DFT results

solid Nd(C5H4SiMe3)3 (C5H4SiMe3 has SMILES C[Si](C)(C)c1cc[cH-]c1), molecular crystal, space group Pbca, 8 formula units per primitive cell / rev-vdW-DF2 / Nd-C bond length (avg.) 2.776 angstrom / shortest intermolecular C···H distance 2.69 angstrom / smallest intermolecular H–H separation 2.20 angstrom / smallest intermolecular C–C separation 3.46 angstrom